Computed values

Al2Cu [P-3m1], iron-on-copper substitution, 1 out of 9 | PBEsol | energy of substitution 0.2 eV
L12 Pd3Sn(111) surface, 9.3 Å slab | PBE | WF 4.7 eV
fcc iridium [Fm-3m] | r²SCAN | near-Fermi-level density of states (DOS, window half-width ≈ 0.4 eV) 0.947 states/eV per atom
GeSiW(100) surface [I4mm], 8.2 Å slab | WC | near-Fermi-level density of states (DOS, window half-width ≈ 0.2 eV) 0.553 states/eV per atom
CN2Ti2V(010) surface [Immm], 4.2 Å slab | LDA | WF 3.5 eV
Mo2N3Ta [Pmm2] | SCAN | near-Fermi-level density of states (DOS, window half-width ≈ 0.4 eV) 0.427 states/eV per atom
Ce2Cu3Zn(010) surface [Cm], 8.8 Å slab | PBEsol | mean nearest-neighbor separation 2.593 Å | height difference between the highest and lowest nuclei in the film 7.257 Å | min. internuclear distance 2.454 Å
Co2Fe(0001) surface [P-3m1], 12.1 Å slab | PBE | near-Fermi-level density of states (DOS, window half-width ≈ 0.2 eV) 1.270 states/eV per atom | spin polarisation in the vicinity of the Fermi level -58.01 % | maximum local spin moment 2.374 μ_B